Calculated properties

According to r2SCAN+rVV10, the band of the O-H stretch of weakly hydrogen-bonded OH bonded to Si (the lower in wavenumber of 2 such; one mode per cell) at the reacting site before the step O-HfI3* + H2S → O-HfI2(SH)* + HI (earlier: HfI4 binds at O-H and loses I as HI) on α-cristobalite SiO2(101) with a single-silanol density of 4.9 nm⁻² (1.6 nm² cell) has an average length of the stretching bonds of 0.969 angstrom, a Cartesian force constant of the bonded pair projected onto the bond axis of 44.8 eV/Å² and a H···I hydrogen-bond length of 2.60 angstrom.